Computed values

ZrIrCuAl (space group F-43m) | SevenNet-l3i5 (machine-learned potential) (remark: without LO-TO splitting) | top zone-centre optical mode: 244 1/cm